Simulation summary

r2SCAN on HSE06 geometries run on hexagonal BN, boron-vacancy pair (B_N–Vac_N), at the measured lattice, charge 0, spin 1/2, about Cs symmetry, nucleus: B with 2 N at 1.43 to 1.44 Å and 1 B at 1.58 Å, 1.58 Å from the atom with the most spin finished: nuclear quadrupole coupling constant of ¹¹B = 4.70 MHz, N↑ − N↓ in the atom's Voronoi cell = 0.048 electrons